Simulation summary

Hf(Si)–Cu(i) in α-quartz SiO2 [P3221] (charge 0, spin 1/2, about C1 symmetry, nucleus: Hf with 4 O at 1.93 to 1.98 Å and 1 Cu at 2.61 Å, part of the defect, 2.61 Å from the atom with the most spin) was studied in HSE06 (remark: hardly checked against measurements for such a metal; this charge is never the stable one; the isotropic part lacks core polarization), where its isotropic component of the ¹⁷⁷Hf hyperfine tensor equals 259 MHz and its axial part (A∥ − A_iso)/2 of the ¹⁷⁷Hf hyperfine tensor equals 10.6 MHz. Within r2SCAN, vacancy-mediated migration of iridium in molybdenum carbide Mo2C [Pbcn] (on the Mo site, paired with a V_Mo, axes a < c < b) (remark: this method missed its lab check) is found to have an Ea for diffusion at constant cv of 2.19 eV. Hf(Al)–Hf(Al) in alpha-Al2O3 (charge +1, spin 1/2, about D3 symmetry, nucleus: Al with 6 O at 1.83 to 2.00 Å, 3.51 Å from the atom with the most spin, mean of 6 alike) was studied in PBEsol on HSE06 geometries, where its ²⁷Al quadrupolar coupling constant equals -3.34 MHz and its ∫(ρ↑ − ρ↓) dV over the atom's Voronoi cell equals 0.001 electrons. F diffusing outward at the Mo(111) surface (1.9 F/nm², most stable site at 2.15–4.3 Å depth → most stable site at depth ≤ 2.15 Å) was studied in BEEF-vdW + harmonic transition-state theory on rescaled rev-vdW-DF2 geometries and vibrations (remark: not checked against measurements), where its log₁₀ rate constant (s⁻¹) at 200 °C equals 9.5, its log₁₀ rate constant (s⁻¹) at 300 °C equals 10.1 and its log₁₀ rate constant (s⁻¹) at 400 °C equals 10.6. Within PBEsol on HSE06 geometries, Ti(Zr)–F(i) in monoclinic ZrO2 (q = -2, S = 1/2, approximately C1 symmetry) is found to have a net spin magnetization summed over all F sites of 0.01 electrons, a net spin magnetization summed over all O sites of 0.11 electrons, a net spin magnetization summed over all Ti sites of 0.78 electrons and a net spin magnetization summed over all Zr sites of 0.10 electrons. HF2⁻-induced splitting of Sc(OH)2(H2O)-OSc(OH)2(H2O) (Sc2O3 model cluster) at its Sc–O bond under aqueous conditions (pathway with the entering group first bound to the metal, at 1 M etchant with 3 more explicit waters) was studied in r²SCAN-D4/SMD//B3LYP-D4 (remark: this method missed its lab check; includes the metal's uptake of water; the metal may hold too few waters; forms with a further bridge, which can be much lower, were left out), where its relative Gibbs energy of the pre-reactive complex (25 °C, separated reactants as zero) equals -79.6 kJ mol⁻¹, its Gibbs free energy of the first transition state (Sc-F bond formation) relative to the separated reactants at 25 °C equals -52.7 kJ mol⁻¹, its Gibbs energy at 25 °C of the second transition state, where the scandium–fluorine bond forms, referenced to infinitely separated reactants equals -87.1 kJ mol⁻¹ and its free energy of the third transition state (Sc-O bond breaking) with respect to the isolated reactants at 25 °C equals -95.9 kJ mol⁻¹. Within r2SCAN, Hf(La)–Sr(La) in A-type La2O3 (most stable configuration of each charge state) (remark: the supercell may bias an open shell's anisotropy; unreliable, as a carrier is only weakly bound; not checked against measurements) is found to have a change in formation energy per unit tensile biaxial strain in the (001) plane for charge state -1 with the Fermi level at the valence band maximum of 51 meV/%, a strain derivative of the defect formation energy for uniaxial stress along [100] (tensile strain positive), charge state -1, EF at the VBM, minimum over defect orientations of 5 meV/% and a maximum strain derivative of the defect formation energy over orientations, uniaxial tension along [100], charge state -1, Fermi level at the VBM of 14 meV/%. Within HSE06, Y on Hf's site next to interstitial H in HfZrO4 [Pc] (an ordered alloy, in its lowest form at each charge) (remark: not checked against measurements) is found to have a hydrostatic strain-induced shift in formation energy for charge state q = 0 at ΔV/V = -1.5% of 163 meV, a hydrostatic strain-induced shift in formation energy for charge state q = 0 at ΔV/V = +1.5% of -158 meV, an E_form(ε_biax = -2%) − E_form(ε_biax = 0), (001) plane, q = 0 of 284 meV, an E_form(ε_biax = +2%) − E_form(ε_biax = 0), (001) plane, q = 0 of -247 meV, a formation energy change ΔE_form of the defect in charge state 0 (uniaxial stress ∥ [100], -1% strain) of 42 meV and a formation energy change ΔE_form of the defect in charge state 0 (uniaxial stress ∥ [100], +1% strain) of -37 meV. Within TASK, an As dangling bond (backed by one As, one Ga and one In) with added SH near the interface of Al2O3 on As-terminated In0.5Ga0.5As(001) (distance from interface 1 0.9 Å, within In0.5Ga0.5As, upper (001) face ending in As and adjoining Al2O3) (remark: one site in one model; a metastable level in HSE06; a lower structure may be missing; the passivant doesn't stay bonded at the defect; the defect moves or rebonds away from this site; the same calculation in HSE06 missed its lab check) is found to have a (-1/-2) charge transition level above the VBM of In0.5Ga0.5As of 0.52 eV. Within HSE06, a regular C-C bond with added F near the interface of SiO2 on the polar faces of 4H-SiC (model 4) (1.1 Å into the 4H-SiC from interface 1, the Si face, (0001), of 4H-SiC against SiO2) (remark: one site in one model; the passivant doesn't stay bonded at the defect; the defect moves or rebonds away from this site; its depth differs with its charge; this method missed its lab check) is found to have a thermodynamic charge-state transition energy (+1/-1) measured from the valence band top of 4H-SiC of 1.28 eV. Substitutional Si on the Ga site at the P-core 90° Shockley partial in gallium phosphide GaP [F-43m] (Burgers vector 1/6⟨112⟩, line along ⟨110⟩, glide plane (111), core structure: glide set, with the double-period reconstruction, one defect per 15.4 Å of line) was studied in r2SCAN (remark: this method missed its lab check in Si; includes the potential of a charged line, which depends on the cell), where its Eb to the dislocation (Eb > 0 attractive), EF at midgap, q_core = -1, q_bulk = +1 equals 0.40 eV and its segregation energy to the dislocation for charge state +1, sign chosen so that positive means attraction equals 0.05 eV. an adlayer of MeCp on Si-terminated HfSi(210) (axes b < c < a) (periodic surface cell of 2.14 square nanometres) was studied in r²SCAN+rVV10//rev-vdW-DF2 (remark: not checked against measurements), where its ΔEf per adsorbate at 3.3 nm^-2 vs. CH4(g) and H2(g), mean equals 6.17 eV. Within HSE06-D3//r²SCAN+rVV10, Ge(100)-(2×1) with one OH and one H on each dimer (OH all on the same side of the row) and adsorbed C2H4 (coverage 0.78 per nm², reacted: 2 of its C on 1 Ge, inserted into a surface bond, and in the surface 1 Ge-Ge bond opened) (remark: not checked against measurements; other products may be lower) is found to have a reactive chemisorption energy, gas-phase reference (negative = exothermic) of -1.07 eV. A Zn atom (bonded to 4 O; 2.56 Å from the defect) at interstitial H (charge -1; as a hydroxyl; nearest metals Zn at 2.6 Å, Zn at 2.6 Å, In at 2.7 Å, In at 2.7 Å and Zn at 3.0 Å) in amorphous In-Zn oxide (In:Zn = 1:1) was studied in LAK on r²SCAN geometries (remark: such values missed their lab check; a learned potential made the glass; it may ionize in a larger cell; metals trap two of the electrons, and in HSE06 such forms are almost never as stable as charge +1; includes a lasting rearrangement of the glass; the sign means little, as η is near 1), where its ⁶⁷Zn quadrupole coupling constant (C_Q) equals 33.0 MHz. A free-standing 0.96 nm diameter [100] nanowire of AuAl2 [Fm-3m] (24 atoms per repeat, as Al16Au8, 300 K, current along the wire) was studied in PBEsol on rescaled r²SCAN geometries (remark: not checked against measurements), where its ballistic Landauer conductance equals 4.56 G₀, its ballistic electrical conductance divided by cross-section area equals 0.491 ×10¹⁵ S/m², its area-normalized ballistic conductance relative to bulk equals 0.661 and its (σ/τ)/(σ/τ)_bulk at equal constant τ equals 0.381. Within r2SCAN, interstitial O near the interface of monoclinic HfO2(001) on amorphous SiO2 (2.3 Å into the monoclinic HfO2 from interface 2, bonded to 3 Hf at charge 0, bonded to 3 Hf at charge -2) (remark: one site in one model; shallow levels aren't counted; the defect moves or rebonds away from this site; its depth differs with its charge) is found to have a stable charge state with the Fermi level at the VBM of monoclinic HfO2 of 0.00 e and a stable q for EF = CBM of monoclinic HfO2 of -2 e.